DFT results

amorphous HfO2 with 6.7 OH groups/nm², C atom (in C2H5Zn; bonded to 2 H, C and Zn) of the adsorbed product of the step O-H* + ZnEt2 → O-ZnEt* + C2H6, areal coverage of 0.84 per square nanometer by HSE06 ΔSCF on r2SCAN+rVV10 geometries (remark: its lab check passed, but had no case like this; one small patch, and a learned potential made the glass; the product may have lower forms) => C 1s binding energy (referenced to the vacuum level of the adsorbate-free surface, calibrated to one measured line) 288.37 eV
hydroxylated hexagonal La2O3(0001) with 10.0 × 10¹⁴ OH per cm², band of the O-H stretch of weakly hydrogen-bonded OH bonded to two La (mixed with the O-H stretch of OH bonded to three La; one mode per cell), 1.2 nm² supercell by DFT-PBEsol (remark: one of several forms of this termination) => mean length of the bonds involved in the stretch 0.973 angstrom
hexagonal gallium(III) nitride, B_Ga–Be_Ga pair, charge 0, Cs symmetry, local vibrational mode: the 9th highest of 11, in a phonon gap by DFT-r2SCAN => KE(defect Be)/KE(mode) 0.32, KE(defect B)/KE(mode) 0.10, modal KE fraction (N neighbour, 1.67 Å from defect B) 0.07, modal KE fraction (N neighbour, 1.66 Å from defect B) 0.07, modal KE fraction (N neighbour, 1.65 Å from defect B) 0.07, modal KE fraction (N neighbour, 1.60 Å from defect B) 0.06
the reaction MoO2Cl2* → MoO2Cl* + Cl* on Mo(321) precovered with 5.4 Si per nm², 1.11 nm² cell by harmonic transition-state theory on r2SCAN+rVV10//rev-vdW-DF2 (remark: the same calculation in rev-vdW-DF2 missed its lab check on clean surfaces' barriers; the barrier may be too high, as the path starts above the reactants' lowest state; may be too fast, as any rise to the separated fragments isn't counted) => log10 of the probability of reaction per surface impingement from the gas at 300 °C 0.0
hydroxylated anatase TiO2(001), with 4.7 terminal OH per nm², surface Ti atom (bonded to 5 O, and to N of the adsorbate; 1.5 Å below the adsorbate-free surface's top heavy atom) beside intact adsorbed NEt3, coverage 0.78 per nm² by PBEsol ΔSCF on r2SCAN+rVV10 geometries (remark: the real surface's full reconstruction is left out; at best metastable, as a reacted form is lower; less sure for a transition metal in a compound) => ΔBE(Ti 2p3/2) vs. the substrate peak -0.13 eV
amorphous SiO2 with a monoclinic HfO2(001) overlayer, O atom (bonded to 2 Si at 1.63 Å and 1 Hf at 2.79 Å; 4.2 Å from the defect's centre; 1.7 Å into the amorphous SiO2 from the interface) at an O vacancy (charge +2; 0.6 Å into the amorphous SiO2 from the interface) in a stack by r2SCAN ΔSCF on HSE06 geometries (remark: atoms' shifts narrowly missed their lab check; one small model of the interface) => defect-induced shift in the O 1s binding energy of the same atom 2.44 eV
TaBr adsorbed on an aluminum-terminated Al3Ta(110) slab precovered with 2.9 iodine atoms per nm², 1.4 nm² surface supercell by RPBE//rev-vdW-DF2 (remark: the same calculation in rev-vdW-DF2 missed its lab check on clean surfaces; an adsorbed state may be short-lived) => energy of formation from Ta(s), HBr(g) and H2(g) -0.45 eV, shift in adsorption energy vs. the clean surface (positive if weaker) -0.20 eV
(Mg, Ta) co-doped monoclinic HfO2 (P21/c) with 3.12% Mg and 6.25% Ta on the cation sites, stress-free, Hf29Ta2MgO64 SQS supercell, one configuration by DFT-HSE06 (remark: not checked against measurements) => one third of the trace of the optical dielectric tensor 4.29
interfacial Ar in the Mo(110)/Al2O3(0001) coincidence interface (alpha polymorph of Al2O3, Al-terminated), one solute per 0.77 nm² of interface, lattice-matched at 11:4 surface cells with a 7.1° twist, mismatch strain of 2.4% and -3.9% taken up by Al2O3 by RPBE (remark: not checked against measurements; an idealized interface, with no sites tried inside the Al2O3; the cell's two interfaces act on each other across the thin layer; a lower, rearranged form isn't counted) => impurity segregation energy from substitutional solution in bulk molybdenum, energetically most favourable site (negative if bound) -3.53 eV
bare (0001)-oriented cobalt surface, C atom (in CH3; bonded to 3 H, and to 3 Co of the surface) of the adsorbed product of the step AlMe3 → AlMe2* + Me*, areal coverage of 1.19 per square nanometer by PBEsol ΔSCF on r2SCAN+rVV10 geometries (remark: its lab check passed, but had no case like this; the product may have lower forms) => C 1s binding energy (referenced to the Fermi level, calibrated to one measured line) 283.91 eV
clean C54-TiSi2(001) slab, surface Si atom (bonded to 2 Si and 4 Ti, and to S of the adsorbate; 0.1 Å below the adsorbate-free surface's top heavy atom) beside adsorbed atomic S, areal coverage of 0.64 per square nanometer by r2SCAN on r2SCAN+rVV10 geometries (remark: the thin slab distorts; the surface is metastable, as it has a lower form) => Bader effective charge of silicon in the ground state -0.05 e, final-state partial charge on Si from Bader analysis, including the charge of the core hole -0.81 e
reaction Me-amd* → CH3NC(CH3)NCH2* + H* on Ni/Si-terminated NiSi(010) (axes b < a < c), Me-amd: N,N'-dimethylacetamidinate by optB88-vdW//rev-vdW-DF2 (remark: the same calculation in rev-vdW-DF2 missed its lab check; the barrier may be too low, as DFT didn't follow the whole path) => activation energy (E_a) relative to the adsorbed reactant state 1.22 eV
H elimination from adsorbed Si3H8 to adsorbed SiH3SiH2SiH2 on Si-terminated PtSi(011) (lattice axes b < a < c) carrying 15.8 preadsorbed Si/nm², 1.58 nm² surface supercell by harmonic transition-state theory on RPBE//rev-vdW-DF2 (remark: the search may have missed a lower arrangement of the layer; the reactant is unbound in this method, so this means little) => log₁₀ of the forward rate constant k_f (s⁻¹) at 200 °C 4.2, log₁₀ of the forward rate constant k_f (s⁻¹) at 300 °C 5.5, log₁₀ of the forward rate constant k_f (s⁻¹) at 400 °C 6.4
SiF4* → SiF3* + F* on Ru/Si-terminated CsCl-type RuSi(110) with 14.4 Si/nm² preadsorbed, 0.97 nm² surface supercell by harmonic transition-state theory on r2SCAN+rVV10//rev-vdW-DF2 (remark: the same calculation in rev-vdW-DF2 missed its lab check on clean surfaces' barriers) => log₁₀ of the forward rate constant k_f (s⁻¹) at 200 °C 0.3, log₁₀ of the forward rate constant k_f (s⁻¹) at 300 °C 2.3, log₁₀ of the forward rate constant k_f (s⁻¹) at 400 °C 3.7, log10 of the probability of reaction per surface impingement from the gas at 300 °C -10.5
reaction Hf(CpH)(NH2)Cl* → Hf(CpH)Cl* + NH2* on Hf/N-terminated HfN(100) by r2SCAN+rVV10//rev-vdW-DF2 (remark: this method puts whole depositions too far uphill) => reaction energy with each species adsorbed separately 0.82 eV
a-Ta3N5, reaction Ta-N + HCl → Ta-Cl + H-N of one molecule with one Ta-N bond, attack on the Ta of an TaN5 unit at one 1.92 Å bond chosen for a low saddle point, leaving N shared by 3 Ta at 104° and 141° to that bond by r2SCAN+rVV10 (remark: a learned potential made the glass; other bonds change too; the molecule falls apart with no barrier; the attacked bond doesn't fully break) => zero-point contribution to the energy of reaction (referenced to the isolated molecule and pristine glass) 0.16 eV